DFT results

When the Ca_Al–Y_Al pair in AlN (charge +1, spin 1, about Cs symmetry, nucleus: Al with 4 N at 1.85 to 1.95 Å, 1.95 Å from the atom with the most spin, mean of 2 alike) is calculated with DD-PBE0 on HSE06 geometries, the quadrupole coupling eQVzz/h of ²⁷Al is 9.64 MHz and the net spin on the atom (in its Voronoi cell) is -0.001 electrons. When the Ni_i defect in alpha-Al2O3 (space group R-3c) (charge +1, spin 1/2, about Ci symmetry, nucleus: Al with 6 O at 1.83 to 1.99 Å, 3.7 Å from the atom with the most spin, mean of 2 alike) is calculated with HSE, the quadrupole coupling eQVzz/h of ²⁷Al is -3.84 MHz, the field-gradient asymmetry η is 0.55 and the net spin on the atom (in its Voronoi cell) is 0.000 electrons.